| Crystal | Symmetry | System | Functional | Remark | Result |
|---|---|---|---|---|---|
| germanium (Ge) | Pm$\bar{3}$m, #221 | under an applied pressure of 10 GPa | GFN1-xTB (tight binding) | - | second-order elastic constant C$_{44}$ 19.00 GPa |
| HfZrS$_{3}$Se | P3m1, #156 | +3.6% biaxial strain parallel to (0001), zero out-of-plane strain | MACE-MPA-0+D3(BJ) (machine-learned potential) | without LO-TO splitting | top zone-centre optical mode 300 cm-1 |
| BST50 (BaSrTi$_{2}$O$_{6}$) | I4mm, #107 | +2% uniaxial strain parallel to [100] | rigid-ion Morse (force field) | doubtful | cell volume per atom 12.6 A^3/atom |
| Al$_{4}$P$_{3}$As | R3m, #160 | - | BLYP | - | bulk modulus K 70 GPa |
| SnGe$_{2}$Si$_{3}$N$_{8}$ | C2, #5 | - | PBEsol | - | cell volume per atom 11.0 A^3/atom |
| MoCo$_{3}$GeSi$_{3}$ | R3, #146 | under an applied pressure of 2 GPa | PBEsol | - | lattice parameter along the a axis 6.374 Å; unit-cell edge length c 8.113 Å; ρ$_{calc}$ 7.498 g/cm³; average nearest-neighbor distance 2.318 Å; shortest bond length from Mo to its first coordination sphere 2.424 Å; maximum first-shell Mo–neighbour separation r$_{max}$ 2.836 Å |
| CdHgSSe | R3m, #160 | -1% isotropic strain within the (0001) plane | PBEsol | - | lowest optical phonon frequency at Γ (imaginary shown as negative) 28.05 cm-1 |
| InGaAlP$_{3}$ | P6$_{3}$mc, #186 | - | LAK | doubtful: it includes the strain energy of another functional's geometry | formation energy -0.55 eV per atom |
| TiTaNbRu$_{3}$ | Amm2, #38 | -2.4% isotropic strain within the (010) plane | r2SCAN | - | N(E) within ~0.2 eV of E$_{F}$ 0.780 states/eV per atom; strain-induced change in total energy 22.11 meV atom⁻¹; average in-plane stress (tensile positive) -9.275 GPa |
| BSbO$_{4}$ | P6$_{4}$22, #181 | - | revTPSS | doubtful | reciprocal of the direction-averaged inverse hole effective mass 2.541 m₀ |
| Cd$_{2}$PI | - | two-dimensional crystal, in the Cd$_{2}$AsI lattice | rSCAN | - | electron affinity (EA) 3.86 eV |
| TiCoPtAl | P4mm, #99 | in the TiCoNiAl lattice | SCAN | - | N(E) within ~0.2 eV of E$_{F}$ 0.943 states/eV per atom; avg. Fermi velocity v$_{F}$ 3.144 10⁵ m/s |